| Crystal | Case | Theory | Remark | Result |
|---|---|---|---|---|
| a free-standing (111) film of 8 cation layers cut from polar orthorhombic (Pca21) HfO2 | polar axis c, bare | r2SCAN+rVV10 | not checked against measurements | energy of the crystal that it was cut from relative to the bulk monoclinic (P21/c) phase 44.8 meV per cation; vacuum level at the polarization's positive face minus that at its negative face -3.68 eV |
| free-standing (001) slab of polar orthorhombic (Pca21) ZrO2 with 6 cation layers | polar c axis, 1 O replaced by 2 F apiece on each surface per 27 Å² cell, faces labeled by the as-cut polarization | r2SCAN on r2SCAN+rVV10 geometries | not checked against measurements | energy of the crystal that it was cut from relative to the bulk monoclinic (P21/c) phase 50.0 meV per cation |